Computed values

surface reaction Al(CH2CHCH2)Cl_ads → Al(CH2CHCH2)_ads + Cl_ads on CoAl(110), Al/Co termination; harmonic transition-state theory on rev-vdW-DF2 (remark: this method missed its lab check on barriers); log10 k_fwd (s⁻¹) at 200 °C: 8.7; log10 k_fwd (s⁻¹) at 300 °C: 9.3; log10 k_fwd (s⁻¹) at 400 °C: 9.7; log10 of the backward rate constant in site⁻¹ s⁻¹ at 300 °C and unit coverages: 10.6
reaction of HCl with GeCl3(OGeH3) in water to give GeCl4 and GeH3(OH), undissociated molecules at 1 mol/L in pure water, no explicit solvent; ωB97M-V/C-PCM//B3LYP-D4 (remark: checked against only a few measurements); ΔG_rxn at 25 °C: -9.8 kJ mol⁻¹
amorphous indium zinc oxide (In:Zn = 1:2 in atomic ratio) with interstitial hydrogen, charge -1, as a hydroxyl whose O is bonded to Zn at 1.92 Å, In at 2.14 Å, with the next O 1.75 Å from H; DFT-r2SCAN (remark: a learned potential made the glass; this method's wavenumbers just missed their lab check); calculated harmonic O-H stretch frequency: 3299 1/cm; O–H bond distance: 0.984 Å; QTAIM charge of H: 0.60 e
gas-phase dissociative ionization e⁻ + Si(vinyl)F3 → Si(vinyl)F2⁺ + F + 2 e⁻; B2GP-PLYP-D3(BJ)//ωB97X-D3(BJ) (remark: not checked against measurements); 0 K thermochemical threshold energy: 14.37 eV
Ru (P63/mmc), Ca on Ru's site; RPBE + defect scattering theory; average residual resistivity per at.% over crystal directions, dilute limit: 7.41 μΩ cm per at.%
Ir(111), with a quarter layer of O in fcc hollows (2×2), surface Ir atom (bonded to O and 9 Ir, and to O of the adsorbate; 1.1 Å below the adsorbate-free surface's top heavy atom; one of 2 alike) beside intact adsorbed O3, coverage 0.98 per nm²; r²SCAN+rVV10 (remark: at best metastable, as a reacted form is lower); Ir-O bond distance: 2.04 Å; shortest Ir–Ir bond: 2.61 Å; upper end of the Ir–Ir bond-length range: 2.91 Å; distance from surface Ir to the bonded O atom of the adsorbate: 2.16 Å
Hf-substituted rutile TiO2 (1 Hf_Ti per 8-f.u. cell), (110) film clamped to the lattice of RuO2, space group Cm, the ideal rutile cell's axes a ≤ b; PBEsol on r²SCAN+rVV10 geometries (remark: not checked against measurements; for one orientation of the dopants; its symmetry isn't settled); average oxygen Born charge along a: -3.15 e; average Born effective charge of O along the b axis: -3.15 e; mean O Born charge Z* parallel to the c axis: -3.61 e
gas-phase dissociative ionization e⁻ + SnMe3Br → SnMe3⁺ + Br + 2 e⁻; PBE0-D3(BJ)//ωB97X-D3(BJ) (remark: not checked against measurements); 0 K thermochemical threshold energy: 9.99 eV
one Ti atom adsorbed on 4% biaxially tensile-strained free-standing pristine graphene; rev-vdW-DF2 on r²SCAN+rVV10 geometries (remark: not checked against measurements); trans-sheet penetration energy barrier measured from the as-landed position: 5.40 eV
Σ7 (0001) twist grain boundary in hcp Zr; r²SCAN + Landauer transport (remark: this method missed its lab check; may include another fault beside the boundary); Sharvin-corrected specific resistance: 2.28 fΩ m²; mean electron reflectance: 57.8 %; Landauer conductance divided by cross-sectional area: 0.2533 ×10¹⁵ S/m²
Mg,O-codoped wurtzite Al0.75Sc0.25N with 2.08% of the cation sites occupied by Mg and 2.08% of the anion sites by O, stress-free, one quasi-random Al35Sc12MgN47O cell; r²SCAN+rVV10; piezoelectrically stiffened longitudinal sound velocity along the c axis: 9.32 km/s
α-cristobalite SiO2(101) with 4.9 single silanols per nm², band of the torsion of OH bonded to Si (mixed with the bend of HfH bonded to five C, N and O; the lower in wavenumber of 2 such; one mode per cell) at the reacting site after the step O-Hf(C5H5)(NMe2)2* → O-HfH(C5H5)(NMe2)* + MeN=CH2 (earlier: HfCp(NMe2)3 binds at O-H and loses NMe2 as HNMe2), 1.6 nm² cell; rev-vdW-DF2 (remark: not checked against measurements; the product may have lower forms; less sure, as it couples to atoms that were held); IR intensity per cell with the field normal to the surface: 15 km/mol